Calculated properties

Sr-doped tetragonal (P42/nmc) HfO<sub>2</sub> with Sr on 3.12% of cation sites and compensating vacancies on 1.56% of O sites, lattice-matched to the polar phase's (111) plane under -3% biaxial strain, own minimum-energy orientation, cation disorder from a single Hf<sub>31</sub>SrO<sub>63</sub> SQS by r2SCAN (remark: not checked against measurements; the tetragonal cell is distorted, and is tetragonal only on average) -> theoretical energy band gap (counting any defect levels) 4.47 eV
the reaction CHNH* → CNH* + H* on Co/Si-terminated CoSi(100) by harmonic transition-state theory on optB88-vdW//rev-vdW-DF2 (remark: the same calculation in rev-vdW-DF2 missed its lab check on barriers) -> log10 of the forward rate coefficient in s⁻¹ at 200 °C 5.5, log10 of the forward rate coefficient in s⁻¹ at 300 °C 7.1, log10 of the forward rate coefficient in s⁻¹ at 400 °C 8.3, log10 of the reverse rate constant in s⁻¹ at 300 °C, per site at unit coverages 6.3
gas-phase EI fragmentation pathway TaCl<sub>4</sub>I + e⁻ → TaCl<sub>4</sub> + I⁺ + 2e⁻ by ωB97M-V//ωB97X-D3(BJ) (remark: not checked against measurements; includes a large, rough spin-orbit shift) -> reaction threshold energy from thermochemistry at 0 K 12.25 eV
amorphous indium gallium zinc oxide with an atomic ratio of In:Ga:Zn = 5:1:3, O vacancy (charge +1; the missing O was bonded to 3 In and 1 Zn; nearest metals Zn at 1.9 Å, In at 2.1 Å, In at 2.2 Å, In at 2.8 Å and Zn at 3.0 Å) by HSE06 on r2SCAN geometries (remark: not checked against measurements; a learned potential made the glass; it may ionize in a larger cell; this form is never the stable one in HSE06) -> rms width of the whole ESR spectrum from In, Ga and H hyperfine coupling 185.7 mT, standard deviation of the full EPR spectrum due to In, Ga and H hyperfine splittings excluding the largest-contributing nucleus 35.4 mT, effective fraction of the ~170-atom cell over which the spin is delocalised (participation ratio) 0.072
elementary step CHCHCHC* + O* → CCHCHC* + OH* on Ru(0001) by optB88-vdW//rev-vdW-DF2 (remark: not checked against measurements) -> reaction energy with each species adsorbed separately 0.48 eV
Ag segregated at the Σ5 (310)[001] symmetric tilt grain boundary in fcc Rh, 0.91 nm² per solute atom by r2SCAN (remark: not checked against measurements) -> FS segregation energy with the solute staying at the site exposed by cleavage, substitutional site in bulk Rh as zero (negative = bound) -1.23 eV
yttrium-doped Hf<sub>0.5</sub>Zr<sub>0.5</sub>O<sub>2</sub> in the polar Pca2_1 phase, Y on 6.25% of cation sites with compensating V_O on 1.56% of O sites, (001) film, +1% biaxial strain, Hf<sub>15</sub>Zr<sub>15</sub>Y<sub>2</sub>O<sub>63</sub> SQS cell, single domain, axis 1 = long axis, axis 3 ∥ P (fluorite reference) by r2SCAN+rVV10 (remark: not checked against measurements) -> substrate-clamped piezoelectric constant d<sub>33</sub>,f in the out-of-plane direction -4.68 pm/V
copper (Cu) [Fm-3m], Ag solute atom at the (100) surface, substitutional Ag on a top-layer Cu site at the step foot of unreconstructed vicinal (9 -1 1), 11.4 Å wide terraces, one Ag every 7.6 Å along the [011] step direction by PBEsol (remark: converged only to about 0.04 eV) -> work function change relative to the clean surface 0.01 eV